DFT results

When ScNiP(010) (space group Pnma) (3.7 Å slab) is calculated with PET-OMat-S (machine-learned potential), the γ_surf is 1.7 J m⁻². When HfZr4Zn(110) (space group P4/mmm) (8.9 Å slab) is calculated with DFT (r2SCAN), the γ_surf is 1.6 J m⁻². We ran DFT (r2SCAN) on Mg5In(100) (space group Amm2) (8.1 Å slab) and found that its γ_surf is 0.7 J m⁻². When the (10-10) surface of Ag2V3S6Te (space group P-62m) (14.1 Å film) is calculated with SG4 (remark: doubtful: it includes the strain energy of another functional's geometry), the γ_surf is 1.1 J m⁻². When LaCo2(11-20) (space group P6/mmm) (7.8 Å slab) is calculated with CHGNet 0.3.0 (machine-learned potential), the γ_surf is 1.0 J m⁻². We ran DFT (r2SCAN) on ScZr7(010) (space group Immm) (9.8 Å slab) and found that its γ_surf is 1.9 J m⁻². We ran hybrid DFT (HSE06) on the (11-20) surface of CsTlTe (space group P3m1) (14.9 Å film) and found that its γ_surf is 0.1 J m⁻². We ran DFT-PBEsol on V2Pt3Zn(110) (space group P4/mmm) (7.7 Å slab) and found that its γ_surf is 2.6 J m⁻². We ran DFT-PBEsol on the (110) surface of Pd8Al2Sb (space group C2/m) (11.6 Å film) and found that its γ_surf is 1.7 J m⁻². We ran DFT (r2SCAN) on LaPdGa(10-10) (space group P-62m) (12.4 Å slab) and found that its γ_surf is 1.1 J m⁻². We ran mBEEF on MgVN2(10-10) (space group R-3m) (4.2 Å slab) (remark: doubtful: it includes the strain energy of another functional's geometry) and found that its γ_surf is 3.1 J m⁻². We ran DFT (r2SCAN) on InGa3AsSb3(010) (space group Cm) (8.3 Å slab) and found that its γ_surf is 0.3 J m⁻². We ran r²SCAN+rVV10 on WCo2Pt(100) (space group I-4m2) (5.5 Å slab) (remark: doubtful: it includes the strain energy of another functional's geometry) and found that its γ_surf is 3.3 J m⁻². We ran DFT (LDA) on hcp ruthenium metal(10-11) (4.1 Å slab) (remark: doubtful: it includes the strain energy of another functional's geometry) and found that its γ_surf is 3.3 J m⁻². We ran DFT (r2SCAN) on the (11-20) surface of K6O2Se (space group P-31m) (10.3 Å film) and found that its γ_surf is 0.3 J m⁻². We ran HSE12s on Mg2Pd4AuBi(11-20) (space group R-3m) (9.1 Å slab) (remark: doubtful: it includes the strain energy of another functional's geometry) and found that its γ_surf is 0.9 J m⁻². We ran hybrid DFT (HSE06) on MnCo3Ga4(110) (space group P4/mmm) (3.9 Å slab) (remark: doubtful: it includes the strain energy of another functional's geometry) and found that its γ_surf is 0.8 J m⁻². When Y4NbN5(100) (space group I4) (11.2 Å slab) is calculated with DFT-PBEsol, the γ_surf is 1.7 J m⁻². When the (101) surface of Zr4NiCu (space group P4/mcc) (4.0 Å film) is calculated with DFT (r2SCAN), the γ_surf is 1.8 J m⁻². When La2CoAlO6(11-20) (space group R-3) (8.0 Å slab) is calculated with HISS (remark: doubtful: it includes the strain energy of another functional's geometry), the γ_surf is 1.6 J m⁻². When Zr2AuB2(110) (space group Cmmm) (9.1 Å slab) is calculated with DFT-PBEsol, the γ_surf is 2.8 J m⁻². When WAlO4(110) (space group C2/m) (14.5 Å slab) is calculated with DFT (r2SCAN), the γ_surf is 1.6 J m⁻². When the (110) surface of Rh5Pt3 (space group P4/mmm) (5.7 Å film) is calculated with optB88-vdW (remark: doubtful: it includes the strain energy of another functional's geometry), the γ_surf is 2.4 J m⁻². We ran r²SCAN+D3(BJ)-ATM on SrBeSbH(11-20) (space group P3m1) (4.2 Å slab) and found that its γ_surf is 0.8 J m⁻².